DFT results

r²SCAN ΔSCF on r²SCAN+rVV10 geometries run on bare NiAl(110), Mo atom (in Cl3MoO; bonded to O and 3 Cl, and to Ni and Al of the surface) of reacted MoOCl4 (split into Cl3MoO (on Al and Ni) and Cl (on Al and Ni)), coverage 1.08 per nm² (remark: not checked against measurements; other products may be lower; less sure for a transition metal in a compound) finished: shift in molybdenum 3d5/2 binding energy, after addition of the substrate's work function before adsorption, from that of molybdenum bonded to O and 4 Cl in MoOCl4 vapour = -6.28 eV, initial-state part of the Mo 3d5/2 shift (relative to Mo bonded to O and 4 Cl in gaseous MoOCl4, after adding the adsorbate-free surface's work function) = -2.60 eV, final-state (screening) part of the Mo 3d5/2 shift (relative to Mo bonded to O and 4 Cl in gaseous MoOCl4, after adding the adsorbate-free surface's work function) = -3.68 eV
RPBE//rev-vdW-DF2 run on SiOH adsorbed on W(110) (remark: the same calculation in rev-vdW-DF2 missed its lab check) finished: E_form (ref. H2O(g), SiH4(g), H2(g)) = -2.00 eV
r2SCAN meta-GGA run on Al3YN4 (space group Cm), yttrium-site lanthanum (La_Y), chemically ordered alloy finished: Bader charge on La for defect charge state q = 0 = 1.75 e
PBEsol at r²SCAN's lattice run on corundum (Al2O3), chlorine–hydrogen complex (Cl_O–H_i), charge +2, C1 symmetry, local vibrational mode: the highest of 3, mainly a stretch of O-H (remark: rough, as the stretch pulls hard on its neighbours) finished: ω_harm = 3056 cm⁻¹
DFT-LDA run on rock salt Al0.75Sc0.25N with Ge on 12.5% of the cation sites and compensating vacancies on 4.17% of the cation sites, stress-free, one quasi-random Al28Sc12Ge6N48 cell (remark: the same calculation in HSE06 missed its lab check) finished: theoretical bandgap (counting any defect levels) = 1.76 eV
LAK on r²SCAN+rVV10 geometries run on 2H-MoSe2 (P63/mmc) with Re on 2% of the Mo sites (3.2×10²⁰ cm⁻³), bulk layered crystal, periodic array of neutral dopants, at the undoped r2SCAN+rVV10 lattice, no spin-orbit coupling (remark: not checked against measurements) finished: height of the Fermi level above the conduction band bottom for rigid-band doping of the pure crystal to the same free-electron density = 0.082 eV, electronic density of states at EF from the undoped band structure, rigidly filled with the same number of conduction electrons = 6.1e+21 per eV per cm³
rev-vdW-DF2 run on solid Pt(C9H5F5NO)2 (C9H5F5NO has SMILES [O-]C(=Cc1ccccn1)C(F)(F)C(F)(F)F), molecular solid, P21/c, 2 f.u. per primitive cell, assumed isostructural with the palladium analogue finished: mean distance between bonded platinum and oxygen atoms = 2.003 Å, mean distance between bonded platinum and nitrogen atoms = 2.040 Å, nearest C–H distance between neighboring molecules = 2.65 Å, nearest F–H distance between neighboring molecules = 2.39 Å, shortest intermolecular C···C distance = 3.30 Å, nearest Pt–C distance between neighboring molecules = 3.35 Å
PBE0-D3(BJ)//ωB97X-D3(BJ) run on the gas-phase reaction HfCp2Cl2 + cyclo[NHSiH2NHSiH2] → Hf(NHSiH2NHSiH2Cl)Cp2Cl, second reactant: a molecular model of a silazane ring of two Si; surface modeled: silicon nitride (remark: not checked against measurements; a structure keeps a stray imaginary mode) finished: H(products) − H(reactants) at 298 K = -63.1 kJ mol⁻¹
CCSD(T)//ωB97X-D3(BJ) run on gas-phase dissociation Te(tBu)F → Te(tBu) + F (remark: not checked against measurements) finished: ΔE_diss(0 K) = 3.65 eV
TASK run on an O vacancy near the interface of amorphous SiO2 on amorphous InGaZnO4, 3.1 Å into the amorphous InGaZnO4 from interface 2, at a site bonded to 1 Ga + 1 In + 1 Zn (remark: one site in one model; the glass itself may hold the carrier; not converged with the cell's size; a lower structure may be missing; the same calculation in HSE06 missed its lab check) finished: trap energy ET − EV for the +2/0 transition, with respect to the a-InGaZnO4 valence band = 1.54 eV
r2SCAN meta-GGA run on oxygen interstitial (O_i) in low-density amorphous InGaZnO4, density 5.24 g/cc, charge 0, as a peroxide ion, with O bonded to Ga at 1.86 Å, In at 2.18 Å, and O bonded to Zn at 2.02 Å, In at 2.18 Å (remark: a learned potential made the glass) finished: length of the O-O bond = 1.468 Å, highest defect-mode frequency in the harmonic, fixed-host approximation = 915 cm⁻¹, average Bader charge of those O atoms = -0.70 e
r²SCAN+rVV10 run on perovskite CaTiO3 with 1 Al for Ti and 1 interstitial H in 8 formula units, lowest arrangement found, stress-free, space group P1, pseudocubic axes a ≤ b ≤ c (remark: not checked against measurements) finished: unit-cell dimension a = 3.798 Å, lattice parameter b = 3.805 Å, unit cell parameter c = 3.814 Å, formula unit volume Vfu = 55.10 Å³, average M–X–M angle between connected octahedra = 154.3 degrees, largest departure of a unit-cell angle from 90° = 1.1 degrees
ωB97M-V/SMD//B3LYP-D4 run on aqueous cleavage of the B-O bond of B(OH)2-OSi(OH)3 (a cluster model of borosilicate glass) by acetic acid, with 3 extra explicit water molecules and 1 M etchant, via an associative route (remark: this method missed its lab check) finished: electronic energy of the exit-channel complex relative to the separated-reactant asymptote = -23.2 kJ mol⁻¹
r²SCAN+rVV10 run on polar orthorhombic (Pca21) HfO2 with Al on 6.25% of the cation sites and compensating vacancies on 1.56% of the O sites, with the dopants filling adjacent cation planes in turn, normal to the polar phase's b axis, stress-free, Hf30Al2O63 cell, uniform polarization reversal with the polar and spacer layers swapping roles (remark: not checked against measurements; another path to the same state is lower) finished: polarisation switching barrier = 63.1 meV per formula unit
DFT (PBEsol) run on antipolar orthorhombic (Pbca) HfO2 doped with 9.38 cat.% Mg, charge-compensated by oxygen vacancies on 4.69% of the O sites, relaxed lattice parameters and positions (zero stress), one Hf29Mg3O61 SQS, no configurational averaging (remark: not checked against measurements) finished: shortest pseudocubic lattice parameter = 5.006 Å, intermediate pseudo-cubic cell parameter = 5.082 Å, largest of the three pseudocubic cell lengths = 5.170 Å
one-shot HSE06 on r²SCAN+rVV10 orbitals and geometries run on a free-standing (101) film of 3 cation layers cut from tetragonal (P42/nmc) ZrO2, indexed on a 3.6 × 3.6 × 5.2 Å cell, with 4 × (O replaced by 2 F) on each face per 45 Å² cell (remark: this method missed its lab check; it may have no barrier to the lower form; only metastable; the k-mesh can miss a band edge) finished: IE from the bulk valence band edge (two-face mean) = 11.00 eV